Computed values

compound & symmetry & method & calculated smallest direct gap [eV] \\
\hline
BTaO4 & I41/amd & PBE0@PBE & 6.375 \\